Computed values

When the indium gold phosphide In3AuP4 (I-42m) is calculated with PET-OMAD-S (machine-learned potential) (remark: doubtful: the cell is unstable against strain in DFT), the C44 is 16.27 GPa and the Hill-averaged Poisson ratio is 0.423.
We ran PET-OMat-S (machine-learned potential) on La2BiSb (P4/mmm) and found that its C44 is 14.06 GPa, its Hill-averaged Poisson ratio is 0.283, its vL (polycrystal) is 3.378 km s⁻¹, its S-wave velocity of the polycrystalline material is 1.858 km s⁻¹ and its Debye temperature derived from elastic moduli is 186.6 K.